MgRuO$_4$ [P2/c], Zn interstitial defect by r2SCAN (remark: with one Mg atom pushed out of its site, may include the filling of a band) => binding energy of a single interstitial Zn atom 2.19 eV, insertion voltage for a single Zn atom 1.09 V
YZr2N3 [I4/mmm], interstitial Zn by r2SCAN (remark: with one N atom pushed out of its site, with the framework broken) => binding energy of a single interstitial Zn atom -6.66 eV
calcium pyrovanadate [P-1], Zn interstitial defect by r2SCAN => binding energy of a single interstitial Zn atom -0.58 eV, insertion voltage for a single Zn atom -0.29 V, ΔV on adding one Zn atom 10.6 Å3, net cell magnetic moment change ΔM for one added Zn atom 2 μB
Hf$_3$Zr$_6$O [Cmc2$_1$], Zn interstitial defect by r2SCAN => binding energy of a single interstitial Zn atom -1.82 eV, insertion voltage for a single Zn atom -0.91 V, ΔV on adding one Zn atom 18.5 Å3, net cell magnetic moment change ΔM for one added Zn atom 0.00 μB
wurtzite-derived beryllium silicon nitride, Zn interstitial defect by r2SCAN (remark: with one Be atom pushed out of its site) => binding energy of a single interstitial Zn atom -8.27 eV, insertion voltage for a single Zn atom -4.13 V, ΔV on adding one Zn atom 14.8 Å3
Sc$_4$C$_3$ [I-43d], Zn interstitial defect by r2SCAN (remark: may include the filling of a band) => binding energy of a single interstitial Zn atom -5.02 eV, insertion voltage for a single Zn atom -2.51 V
Hf$_3$Ge$_2$ [P4/mbm], Zn interstitial defect by r2SCAN => binding energy of a single interstitial Zn atom -1.57 eV, insertion voltage for a single Zn atom -0.78 V, ΔV on adding one Zn atom 13.9 Å3, net cell magnetic moment change ΔM for one added Zn atom 0.00 μB
Nb3Te [Pm-3n], interstitial Zn by r2SCAN (remark: with the framework broken) => binding energy of a single interstitial Zn atom -5.31 eV
Mg3CdTe4 [P-4m2], interstitial Zn by r2SCAN+rVV10 => binding energy of a single interstitial Zn atom -1.84 eV, insertion voltage for a single Zn atom -0.92 V, ΔV on adding one Zn atom 13.6 Å3, net cell magnetic moment change ΔM for one added Zn atom 0.00 μB
GdInO3 [P63cm], interstitial Zn by r2SCAN (remark: with the framework broken) => binding energy of a single interstitial Zn atom -3.05 eV
TlTb5Te4 [I4/m], interstitial Zn by r2SCAN (remark: 4f moments left out) => binding energy of a single interstitial Zn atom -2.08 eV, insertion voltage for a single Zn atom -1.04 V, ΔV on adding one Zn atom 19.7 Å3, net cell magnetic moment change ΔM for one added Zn atom 0.00 μB
BaMg6Ge2 [P4/mmm], interstitial Zn by r2SCAN => binding energy of a single interstitial Zn atom -1.18 eV, insertion voltage for a single Zn atom -0.59 V, ΔV on adding one Zn atom 22.7 Å3, net cell magnetic moment change ΔM for one added Zn atom 0.00 μB